DFT results

Task: estimate the DFT-r2SCAN result for Na2Ti2O5 (Ima2).
Answer: shear modulus 43 GPa and Young's modulus 111 GPa